Simulation summary

The neutral Vac_O defect in B₂MnO₆Sr in R-3 (40-atom simulation cell, with respect to the elemental phases) was studied in PBEsol, where its defect formation energy equals 3.23 eV.
Within PBEsol, a CdHg₄SSe₄(010) slab in Imm2 (thickness t = 8.6 Å) is found to have a surface formation energy of 0.22 J m-2.
Within PBEsol, a neutral Ir-on-In antisite in Ba3Ir4In4 in I-42m (33-atom cell, from the pure elements) is found to have a defect formation energy of 1.03 eV.
Within GAM, the (110) surface of Mg3ScNi4 in P4/mmm (4.4 Å film) (remark: doubtful: it includes the strain energy of another functional's geometry) is found to have a surface formation energy of 1.48 J m-2.